With HSE06, we obtain for Ba4SbTe2I (I4/mmm) an electron effective mass of 0.35 m_0.

Calculations on Ga$_3$B$_5$N$_7$P (P3m1, trigonal) with SG4 (remark: doubtful: the gap is so narrow that the bands may be inverted) yield an electron effective mass of 0.88 m_0.

Calculations on corundum-type In2O3 (R-3c) (-4.5% uniaxial strain along [1-100], other dimensions held) with BLYP yield an electron effective mass of 0.18 m_0. In the lab, unstrained In2O3 (Ia-3) shows an electron mass of 0.3 m_e (density-of-states).

With PBEsol, we obtain for PbCd$_3$Te$_4$ (R3m, rhombohedral) (on the lattice of PbZn3Te4) an electron effective mass of 0.43 m_0.

With PBEsol, we obtain for AuAlSe$_2$ (R$\bar{3}$m, rhombohedral) an electron effective mass of 0.15 m_0.

Calculations on Pt5S8Se2 (P-3m1) with r²SCAN+D3(BJ) yield an electron effective mass of 0.28 m_0.

Calculations on Zn$_5$S$_4$Te (I$\bar{4}$, tetragonal) with PBEsol yield an electron effective mass of 0.14 m_0.

Calculations on YOBr (P4/nmm) (on the lattice of SbOBr) with optB88-vdW yield an electron effective mass of 0.70 m_0.

With PBEsol, we obtain for CsK2MnO4 (I-42m) (remark: doubtful) an electron effective mass of 2.32 m_0.

With AM05, we obtain for SrMg2O3 (Immm) an electron effective mass of 0.38 m_0.

Calculations on lithium potassium molybdate (I$\bar{4}$, tetragonal) with HSE03 (remark: doubtful) yield an electron effective mass of 2.83 m_0.

Calculations on C$_6$Br$_6$ (P2$_1$/c, monoclinic) with r²SCAN+D3(BJ) yield an electron effective mass of 0.62 m_0.